First-principles data

r²SCAN ΔSCF on HSE06 geometries run on a-HfO₂/a-In₃GaZn₂O₈ stack, O atom (bonded to 2 Hf at 2.03 to 2.04 Å and 1 Zn at 2.07 Å; 2.4 Å from the defect's centre; 1.5 Å into the amorphous HfO2 from the interface) at an O vacancy with added NH (charge 0; 0.1 Å into the amorphous In3GaZn2O8 from the interface) in a stack (remark: atoms' shifts narrowly missed their lab check; one small model of the interface; a lower structure may be missing) finished: core-level shift (CLS) of O 1s from its mean binding energy inside the pristine (defect-free) amorphous HfO₂ = -0.81 eV
r²SCAN+rVV10 run on β-Si₃N₄(0001) terminated with 6.0 NH₂ and 6.0 NH groups per nm², reaction N-H* + In(NMe2)3 → N-In(NMe2)2* + HNMe2 (first ligand exchange), periodic cell with a 1.50 nm² cross section finished: ZPE(TS) − ZPE(adsorbed reactants) = -0.10 eV, ZPE contribution to the barrier height measured from the separated reactants = -0.05 eV, ΔZPE of adsorption prior to reaction = 0.05 eV, reaction zero-point energy change ΔZPE (infinitely separated reactants to infinitely separated products) = 0.02 eV
rev-vdW-DF2 run on α-cristobalite SiO2(101) with 4.9 single silanols per nm², band of the bend of OH bonded to Si (mixed with the Si-O stretch of OH bonded to Si; motion of the slab's own bonds; one mode per cell) at the reacting site before the step O-H* + SiH3(NiPr2) → O-SiH3* + HNiPr2, 1.6 nm² cell (remark: not checked against measurements) finished: IR intensity per cell from the dynamic dipole normal to the surface = 11 km/mol
r²SCAN+rVV10 run on T-phase (P4mm) PbZr₀.₅Ti₀.₅O₃ (001) layer between two grounded V (001) contacts, 16 cation planes thick, ending in (Zr,Ti)O2 below and PbO above, ordered alloy, bcc V strained to fit the film, single domain, at the top electrode (remark: this method missed its lab check; the electrode is strained by up to 5.3%; a band edge is near the Fermi level in r2SCAN+rVV10, so carriers may spill into the film; an interface reacted; carriers spilled into the film in r2SCAN+rVV10, so barriers and fields reflect a pinned band edge, not the interface; includes any change in the interface's bonding) finished: n-type Schottky barrier for P away from the electrode relative to P toward it = 0.61 eV, effective screening length λ_eff = 0.034 Å